The neutral point defect V$_\text{Sb}$ (next to 1 S and 5 Te) in a sheet of Sb$_{4}$S$_{3}$Te$_{3}$ (20-atom simulation cell, with respect to the elemental phases) was studied in GGA-PBEsol, where its defect formation enthalpy ΔH$_{f}$ equals 1.1 eV.
triclinic Ta$_{5}$NbC$_{2}$N (P1, no. 1) was studied in MACE-MPA-0 (machine-learned potential), where its bulk modulus equals 277 GPa.